Y2Pt6P (space group No. 166) by PET-OMAD-S (machine-learned potential) → formation energy per atom -1.03 eV atom⁻¹
BaMgGe (space group No. 198) by HSE → formation energy per atom -0.52 eV atom⁻¹